Computed values

OH-terminated α-cristobalite SiO2(101), 4.9 single SiOH/nm², reaction O-Hf(NEtMe)3* + HCOOH → O-Hf(NEtMe)2(O2CH)* + HNEtMe (co-reactant's ligand exchange; following O-H* + Hf(NEtMe)4 → O-Hf(NEtMe)3* + HNEtMe; the grafted Hf is bonded to one O and one OH of the surface), 1.63 nm² supercell by transition-state theory on rev-vdW-DF2//r2SCAN+rVV10 (remark: r2SCAN+rVV10 missed its lab check on barriers; a higher saddle may lie on the way; a lower path may exist; the saddle may be that of another motion) → log10(k/s⁻¹) from the adsorbed state at 300 °C 8.0, log10(k/s⁻¹) from the adsorbed state at 400 °C 8.6
otherwise H-covered Si(001)-2×1, reaction GeH3* + H* → GeH2* + H2(g) (elimination from an adsorbed fragment; the group's H leaves with the other site's H, and its Ge atom bonds to that site) at the two atoms of one dimer (Si-GeH3 and Si-H), 2.36 nm² cell by transition-state theory on rev-vdW-DF2//r2SCAN+rVV10 (remark: not checked against measurements; a lower path may exist; the saddle may be that of another motion) → log10 of the rate coefficient for crossing the barrier, in s⁻¹, at 400 °C -3.0, log10 of the rate coefficient for crossing the barrier, in s⁻¹, at 600 °C 1.2, log10 of the rate coefficient for crossing the barrier, in s⁻¹, at 800 °C 3.8, log10 of the rate coefficient for crossing the barrier, in s⁻¹, at 1000 °C 5.7